Calculations on hole carriers in titanium palladium germanide (TiPdGe) (Pnma) with r²SCAN + SOC (remark: The undoped crystal's own electrons and holes change the coefficient by 10 μV/K or more up to 10²⁰ per cm³ at 300 K, up to 10²¹ at 600 K and up to 10²¹ at 900 K, and the second set's often at heavier doping and lower temperature too. Those values hang on the overlap, and on giving electrons and holes the same relaxation time. HSE06 gives these bands no gap) yield a thermopower S with 1e+18 carriers/cm³ at 600 K of 18 μV K⁻¹, a thermopower S with 1e+19 carriers/cm³ at 600 K of 19 μV K⁻¹, a thermopower S with 1e+20 carriers/cm³ at 600 K of 32 μV K⁻¹ and a thermopower S with 1e+21 carriers/cm³ at 600 K of 85 μV K⁻¹.
Calculations on hole carriers in NH<sub>4</sub>NaPO<sub>3</sub>F·H<sub>2</sub>O (Pc) with r²SCAN + SOC (remark: The holes are so heavy that they may hop rather than move in bands, which the calculation assumes) yield a thermopower S with 1e+18 carriers/cm³ at 600 K of 814 μV K⁻¹, a thermopower S with 1e+19 carriers/cm³ at 600 K of 616 μV K⁻¹, a thermopower S with 1e+20 carriers/cm³ at 600 K of 417 μV K⁻¹ and a thermopower S with 1e+21 carriers/cm³ at 600 K of 215 μV K⁻¹.
Calculations on hole carriers in calcium arsenide (Ca<sub>5</sub>As<sub>4</sub>) (Cmce) with r²SCAN + SOC (remark: The undoped crystal's own electrons and holes change the coefficient by 10 μV/K or more up to 10¹⁹ per cm³ at 600 K and up to 10²⁰ at 900 K, and the second set's often at heavier doping and lower temperature too. Those values, of which some even have their sign reversed, hang on the gap, and on giving electrons and holes the same relaxation time. r2SCAN usually makes a gap too narrow. HSE06 gives these bands a gap of 0.80 eV) yield a thermopower S with 1e+18 carriers/cm³ at 600 K of 60 μV K⁻¹, a thermopower S with 1e+19 carriers/cm³ at 600 K of 322 μV K⁻¹, a thermopower S with 1e+20 carriers/cm³ at 600 K of 181 μV K⁻¹ and a thermopower S with 1e+21 carriers/cm³ at 600 K of 54 μV K⁻¹.
Calculations on holes in ZrPdSi (Pnma) with HSE06 + SOC yield a thermopower S with 1e+18 carriers/cm³ at 600 K of -9 μV K⁻¹, a thermopower S with 1e+19 carriers/cm³ at 600 K of -7 μV K⁻¹, a thermopower S with 1e+20 carriers/cm³ at 600 K of 8 μV K⁻¹ and a thermopower S with 1e+21 carriers/cm³ at 600 K of 64 μV K⁻¹.
Calculations on electrons in ZnTiF6 (R-3) with r²SCAN + SOC (remark: The electrons are so heavy that they may hop rather than move in bands, which the calculation assumes) yield a thermopower S with 1e+18 carriers/cm³ at 600 K of -901 μV K⁻¹, a thermopower S with 1e+19 carriers/cm³ at 600 K of -703 μV K⁻¹, a thermopower S with 1e+20 carriers/cm³ at 600 K of -504 μV K⁻¹ and a thermopower S with 1e+21 carriers/cm³ at 600 K of -305 μV K⁻¹.
Calculations on holes in NaDySe2 (R-3m) with r²SCAN + SOC yield a thermopower S with 1e+18 carriers/cm³ at 600 K of 596 μV K⁻¹, a thermopower S with 1e+19 carriers/cm³ at 600 K of 400 μV K⁻¹, a thermopower S with 1e+20 carriers/cm³ at 600 K of 223 μV K⁻¹ and a thermopower S with 1e+21 carriers/cm³ at 600 K of 87 μV K⁻¹.
With r²SCAN + SOC, we obtain for hole carriers in calcium yttrium bismuth oxide (Ca<sub>2</sub>YBiO<sub>6</sub>) (R3) (remark: The holes are so heavy that they may hop rather than move in bands, which the calculation assumes) a thermopower S with 1e+18 carriers/cm³ at 600 K of 885 μV K⁻¹, a thermopower S with 1e+19 carriers/cm³ at 600 K of 687 μV K⁻¹, a thermopower S with 1e+20 carriers/cm³ at 600 K of 489 μV K⁻¹ and a thermopower S with 1e+21 carriers/cm³ at 600 K of 291 μV K⁻¹.
Calculations on n-type carriers in Y<sub>2</sub>C<sub>3</sub>N<sub>6</sub> (C2/m) with HSE06 + SOC yield a thermopower S with 1e+18 carriers/cm³ at 600 K of -651 μV K⁻¹, a thermopower S with 1e+19 carriers/cm³ at 600 K of -453 μV K⁻¹, a thermopower S with 1e+20 carriers/cm³ at 600 K of -254 μV K⁻¹ and a thermopower S with 1e+21 carriers/cm³ at 600 K of -68 μV K⁻¹.
With r²SCAN + SOC, we obtain for n-type carriers in lithium dysprosium germanide (LiDyGe) (P-62m) (remark: The undoped crystal's own electrons and holes change the coefficient by 10 μV/K or more up to 10¹⁹ per cm³ at 300 K, up to 10²⁰ at 600 K and up to 10²⁰ at 900 K, and the second set's often at heavier doping and lower temperature too. Those values hang on the overlap, and on giving electrons and holes the same relaxation time. r2SCAN can close a real gap. In the DFT code and without spin-orbit coupling, HSE06 gives these bands no gap) a thermopower S with 1e+18 carriers/cm³ at 600 K of -36 μV K⁻¹, a thermopower S with 1e+19 carriers/cm³ at 600 K of -39 μV K⁻¹, a thermopower S with 1e+20 carriers/cm³ at 600 K of -61 μV K⁻¹ and a thermopower S with 1e+21 carriers/cm³ at 600 K of -25 μV K⁻¹.
Calculations on hole carriers in ordered In<sub>0.5</sub>Al<sub>0.5</sub>P (P-4m2) with r²SCAN + SOC yield a thermopower S with 1e+18 carriers/cm³ at 600 K of 607 μV K⁻¹, a thermopower S with 1e+19 carriers/cm³ at 600 K of 410 μV K⁻¹, a thermopower S with 1e+20 carriers/cm³ at 600 K of 226 μV K⁻¹ and a thermopower S with 1e+21 carriers/cm³ at 600 K of 100 μV K⁻¹.
Calculations on hole carriers in rubidium sodium titanium oxide (RbNaTiO<sub>3</sub>) (C2/c) with HSE06 + SOC yield a thermopower S with 1e+18 carriers/cm³ at 600 K of 833 μV K⁻¹, a thermopower S with 1e+19 carriers/cm³ at 600 K of 635 μV K⁻¹, a thermopower S with 1e+20 carriers/cm³ at 600 K of 438 μV K⁻¹ and a thermopower S with 1e+21 carriers/cm³ at 600 K of 245 μV K⁻¹.
Calculations on hole carriers in calcium zirconium oxide (Ca<sub>2</sub>ZrO<sub>4</sub>) (Pbam) with HSE06 + SOC yield a thermopower S with 1e+18 carriers/cm³ at 600 K of 780 μV K⁻¹, a thermopower S with 1e+19 carriers/cm³ at 600 K of 581 μV K⁻¹, a thermopower S with 1e+20 carriers/cm³ at 600 K of 384 μV K⁻¹ and a thermopower S with 1e+21 carriers/cm³ at 600 K of 191 μV K⁻¹.
With HSE06 + SOC, we obtain for electrons in Pd3S (Cmcm) a thermopower S with 1e+18 carriers/cm³ at 600 K of 3 μV K⁻¹, a thermopower S with 1e+19 carriers/cm³ at 600 K of 3 μV K⁻¹, a thermopower S with 1e+20 carriers/cm³ at 600 K of 1 μV K⁻¹ and a thermopower S with 1e+21 carriers/cm³ at 600 K of -15 μV K⁻¹.
With HSE06 + SOC, we obtain for n-type carriers in GaAgSeS (Cc) a thermopower S with 1e+18 carriers/cm³ at 600 K of -348 μV K⁻¹, a thermopower S with 1e+19 carriers/cm³ at 600 K of -166 μV K⁻¹ and a thermopower S with 1e+20 carriers/cm³ at 600 K of -51 μV K⁻¹.
Calculations on n-type carriers in Zn<sub>2</sub>PO<sub>5</sub>H (P-1) with HSE06 + SOC yield a thermopower S with 1e+18 carriers/cm³ at 600 K of -475 μV K⁻¹, a thermopower S with 1e+19 carriers/cm³ at 600 K of -280 μV K⁻¹ and a thermopower S with 1e+20 carriers/cm³ at 600 K of -111 μV K⁻¹.
With r²SCAN + SOC, we obtain for hole carriers in barium scandium fluoride (BaScF<sub>5</sub>) (C2/c) (remark: The holes are so heavy that they may hop rather than move in bands, which the calculation assumes) a thermopower S with 1e+18 carriers/cm³ at 600 K of 885 μV K⁻¹, a thermopower S with 1e+19 carriers/cm³ at 600 K of 686 μV K⁻¹, a thermopower S with 1e+20 carriers/cm³ at 600 K of 488 μV K⁻¹ and a thermopower S with 1e+21 carriers/cm³ at 600 K of 291 μV K⁻¹.